Calculated properties

- AuSn2(001) slab (C2/c, no. 15), d_slab = 10.7 Å: r2SCAN+SOC workfunction 4.36 eV
- Co4NiCu2 (R-3m, no. 166): PBEsol elastic stiffness constant C13 116.1 GPa, elastic stiffness constant C33 399.0 GPa, elastic stiffness constant C44 78.28 GPa, maximum local spin moment 1.650 μ_B, ν (Hill average) 0.306, polycrystalline P-wave velocity 6.083 km s⁻¹